HSE predicts that Tl6OSe2 [#164] has an average volume per atom of 29 Å3/atom. SevenNet-0 (machine-learned potential) predicts that Pb2ZnSTe2 [#139] (remark: without LO-TO splitting) has a highest-frequency Γ mode without LO–TO splitting of 262 cm⁻¹. r²SCAN gives Li4Cu5 [I4/mmm] a density of states within about 0.2 eV of the Fermi energy of 0.271 states/eV per atom. HSE gives NiAg5In4 [#12] (+2.4% biaxial strain in the (001) plane) (remark: doubtful) an energy difference ΔE with respect to the unstrained lattice of 6.035 meV per atom. r²SCAN predicts that MnFeSi2 [#123] has a bulk modulus B of 265 GPa. DFT-LDA predicts that TiO [P-62m] (+1.5% biaxial strain in the (0001) plane, other dimensions held) has a calculated bandgap of 0.0 eV. v2-sregTM predicts that Fe2Pd2Ni3 [#12] has a magnetization M of 1.2 μB/atom. HSE gives orthorhombic Ti3Sn (at 4 GPa) a calculated bandgap of 0.0 eV. HSE predicts that Y2LuZn6Al6 [#69] (remark: without LO-TO splitting) has a highest-frequency Γ mode without LO–TO splitting of 315 cm⁻¹. EAM (force field) predicts that PtNi5 [#189] has a bulk modulus B of 192 GPa. N12 predicts that MgFe2Pd9 [#123] has a magnetization M of 0.7 μB/atom. HSE predicts that CoTeBr [#11] (on the lattice of CoTeI) has a calculated bandgap of 1.4 eV. r²SCAN gives Hf3Zr3CoBi2 [#189] (+1% biaxial strain in the (0001) plane, other dimensions held) a density of states within about 0.2 eV of the Fermi energy of 0.657 states/eV per atom, an energy difference ΔE with respect to the unstrained lattice of 3.649 meV per atom and an average in-plane normal stress (+ tensile, − compressive) of 2.716 GPa. SevenNet-0 (machine-learned potential) gives SrCaZn4Al4N8 [#1] a G_Hill of 58.32 GPa, a VRH Young's modulus of 150.3 GPa, an isotropic Poisson ratio (VRH) of 0.289, a longitudinal sound velocity v_l (polycrystalline) of 6.506 km s⁻¹, a transverse wave speed c_T in a polycrystalline solid of 3.545 km s⁻¹ and a Debye temperature from elastic constants of 512.6 K. MACE-MPA-0+D3(BJ) (machine-learned potential) predicts that Ca2HfTiO6 [#124] has an E_form of -3.5 eV/atom. GGA-PBEsol gives InMn4NiSe8 [F-43m] a magnetization M of 1.0 μB/atom. r²SCAN+rVV10 gives Y2ScAlN4 [#47] (remark: doubtful) a conduction-band effective mass of 0.28 m0. MACE-MPA-0 (machine-learned potential) predicts that SnGe8C [#160] has an average volume per atom of 22 Å3/atom. r²SCAN+D3(BJ) gives HfPtO4 [Cmmm] (started as P2/m) an E_form of -2.2 eV/atom. PBEsol+DMFT gives Ti3Ru2Ir [#139] a largest paramagnetic-state d-shell local moment at long times of 0.115 μB, a maximum equal-time d-shell moment of 1.568 μB and a ratio of the quasiparticle effective mass to the band mass of 1.136. r²SCAN predicts that Cr2Pd3Pt5 [#6] (spins alternating (001) planes) has an average volume per atom of 15 Å3/atom. LDA (VWN) predicts that Nb2Co [#164] (on the lattice of Nb2Ru) has a calculated bandgap of 0.0 eV. vdW-DF3-opt1 gives InSeBr [#11] an E_form of -0.8 eV/atom. SOGGA gives Ba4AsI5 [#71] a G_Hill of 9.42 GPa, a VRH Young's modulus of 23.95 GPa, an isotropic Poisson ratio (VRH) of 0.271, a longitudinal sound velocity v_l (polycrystalline) of 2.514 km s⁻¹ and a transverse wave speed c_T in a polycrystalline solid of 1.410 km s⁻¹.